DFT results

PBEsol run on V₂MnPd₈, thin film exposing the (100) face, slab thickness of about 13 Å, indexed in the ordered cell, Pd atoms nearest the surface replaced with Ag (remark: doubtful) finished: total magnetic moment per atom = 0.50 μB per atom
HSEsol run on VPdS2 (P-6m2), (11-20) surface, 6.1 Å film (remark: doubtful: it includes the strain energy of another functional's geometry) finished: E_surf = 1.22 J/m2
SOGGA run on TiZnBi, (001) film, about 14 Å thick ({001} on the underlying tetragonal axes), with As for the outermost Bi finished: work function = 3.96 eV
HSE06 run on YFeGe2 (R-3m), (11-20) surface, 6.0 Å film (remark: not the ground state; doubtful) finished: work function = 4.00 eV